DFT results

[DFT-PBEsol] MoSe3TeW, ultrathin sheet (remark: doubtful): electron affinity = 3.5 eV
[AM05] corundum-type In2O3 (space group R-3c), (0001) surface, 9.8 Å film: electron affinity = 5.4 eV; vs experimental value: In2O3 (Ia-3): electron affinity = 4.5 eV
[HSE06@PBE] Pb2SSe (space group P4/nmm), (100) face, thickness t = 6.4 Å: electron affinity = 3.8 eV
[DFT-HSE06] HfS2 (hafnium disulfide) (space group P63/mmc), ultrathin sheet, layer number N = 1: electron affinity = 5.8 eV
[DFT (LDA)] MoS6W2 (space group Cm), ultrathin sheet, 2 monolayers (remark: doubtful): electron affinity = 4.2 eV
[r²SCAN+rVV10] r-boron nitride (space group R3m), ultrathin sheet, layer number N = 1: electron affinity = 0.9 eV; vs experimental value: BN (cubic, F-43m): electron affinity = -0.3 eV
[HSE06@PBE] AlInO3 (space group R3c), (11-20) surface, 5.2 Å film: electron affinity = 4.5 eV
[DFT (LDA)] Hg2SeTe (space group P3m1), (11-20) face, thickness t = 6.6 Å: electron affinity = 4.5 eV
[PBE+D3(BJ)] Se4SnTi (space group P21/m), ultrathin sheet, layer number N = 1: electron affinity = 5.3 eV
[DFT-PBE] In2GaP3 (space group Imm2), (100) surface, 8.1 Å film: electron affinity = 4.0 eV
[HSE06@PBE] Mo2S6W (space group Cm), ultrathin sheet, 2 monolayers (remark: doubtful): electron affinity = 3.7 eV
[HSE06@PBE] alpha-gallium oxide (space group R-3c), (0001) face, thickness t = 4.5 Å: electron affinity = 3.3 eV; vs experimental value: Ga2O3 (β): electron affinity = 4 eV (bulk)
[PBE0@PBE] BaZrO3 (space group I4/mcm), (100) surface, 9.0 Å film: electron affinity = 1.4 eV
[PBEsol+D3(BJ)] LiH (lithium hydride) (space group Fm-3m), (001) face, thickness t = 22.1 Å: electron affinity = 1.7 eV
[DFT (LDA)] Mn2V2O7 (manganese pyrovanadate) (space group C2/m), (010) face, thickness t = 8.5 Å: electron affinity = 4.9 eV; vs experimental value: Mn2V2O7 (phase not stated): electron affinity = 3.9 eV (intrinsically n-doped film, UPS and optical gap)
[HSE06@PBE] α-Al2O3 (space group R-3c), (0001) surface, 8.7 Å film: electron affinity = 1.5 eV; vs experimental value: Al2O3 (amorphous): electron affinity = 3 eV
[RPBE] InBP2 (space group R3m), (11-20) surface, 7.4 Å film: electron affinity = 4.3 eV
[DFT (LDA)] cubic scandium nitride, (110) face, thickness t = 12.7 Å: electron affinity = 3.6 eV
[DFT-HSE06] LiAlH4 (lithium aluminum hydride) (space group P-43m), (110) face, thickness t = 5.7 Å: electron affinity = 2.1 eV
[DFT-PBE] In4AlP4As (space group R3m), (11-20) surface, 6.2 Å film: electron affinity = 4.8 eV
[DFT-r2SCAN] gamma-aluminum hydride, (010) face, thickness t = 3.7 Å: electron affinity = 2.7 eV
[PBE+D3(BJ)] ClFNa2 (space group P4/mmm), (110) face, thickness t = 13.3 Å: electron affinity = 1.7 eV
[PBE+D3(BJ)] Bi2O2Se (space group I4/mmm), (100) surface, 7.7 Å film: electron affinity = 3.4 eV
[DFT-PBE] matlockite-type BaFI (space group P4/nmm), (100) surface, 9.2 Å film: electron affinity = 0.9 eV
[r²SCAN+rVV10] HfPtS4 (space group P2/m), ultrathin sheet, layer number N = 1 (remark: doubtful: the cell's symmetry or starting geometry may have kept it from a lower structure): electron affinity = 5.3 eV
[PBE+D3(BJ)] Bi2Te3 (bismuth telluride) (space group R-3m), ultrathin sheet, layer number N = 1: electron affinity = 4.3 eV; vs experimental value: Bi2Te3 (R-3m): electron affinity = 5.2 eV
[AM05] Cd4S3Se (space group P3m1), (11-20) face, thickness t = 10.6 Å: electron affinity = 4.2 eV
[PBE0@PBE] In2SSe (space group R3m), ultrathin sheet, 3 monolayers (remark: doubtful): electron affinity = 4.6 eV
[BLYP] MoSSe (space group C2/m), ultrathin sheet, layer number N = 1: electron affinity = 3.6 eV
[DFT-r2SCAN] AlBN2 (space group P3m1), (11-20) face, thickness t = 8.6 Å: electron affinity = 2.1 eV
[r²SCAN+rVV10] NbO4V (space group I41md), (110) face, thickness t = 4.7 Å: electron affinity = 4.8 eV
[DFT-r2SCAN] Cs2GeI6 (space group Fm-3m), (111) face, thickness t = 6.5 Å: electron affinity = 5.6 eV